DFT results

Crystal & Symmetry & Case & Method & Remark & Np↑ − Np↓ in the atom's PAW sphere [electrons] \\
\hline
aluminium nitride & - & S–Zn complex (S(N)–Zn(Al)), charge +1, spin 1/2, about Cs symmetry, nucleus: N with 3 Al at 1.85 to 1.89 Å and 1 Zn at 1.91 Å, 3.36 Å from the atom with the most spin, mean of 2 alike & hybrid DFT (HSE06) & - & 0.037 \\
hafnium zirconate & Pc & Mg–H complex (Mg(Hf)–Hᵢ), polar orthorhombic phase, Hf and Zr in alternate (001) planes, charge 0, spin 1/2, about C1 symmetry, nucleus: O with 1 Mg at 2.10 Å, 1 Hf at 2.27 Å and 1 Zr at 2.27 Å, with the most spin & hybrid DFT (HSE06) & this charge is never the stable one & 0.679 \\
monoclinic hafnium(IV) oxide & - & C–Mg complex (C(O)–Mg(Hf)), charge 0, spin 1, on the O site with 3 Hf at a mean 2.08 Å, about C1 symmetry, nucleus: O with 1 C at 1.33 Å, 1 Mg at 2.15 Å and 2 Hf at 2.18 to 2.73 Å, 1.33 Å from the atom with the most spin & hybrid DFT (HSE06) & the ground state is unsure & 0.209 \\
corundum (aluminum(III) oxide) & - & C–Ge complex (C(Al)–Ge(Al)), charge -1, spin 1/2, about C3 symmetry, nucleus: O with 4 Al at 1.89 to 2.00 Å, 2.67 Å from the atom with the most spin, mean of 3 alike & hybrid DFT (HSE06) & this charge is never the stable one & 0.028 \\
α-quartz SiO2 & P3221 & P on Si's site next to Sn on Si's site, charge 0, spin 1/2, about C1 symmetry, nucleus: O with 2 Si at 1.61 to 1.62 Å, 3.33 Å from the atom with the most spin & hybrid DFT (HSE06) & - & 0.008 \\
alpha-quartz GeO2 & P3121 & Hf on Ge's site next to N on O's site, charge +1, spin 1, about C1 symmetry, nucleus: O with 1 Ge at 1.73 Å and 1 Hf at 1.92 Å, 2.82 Å from the atom with the most spin & hybrid DFT (HSE06) & - & 0.020 \\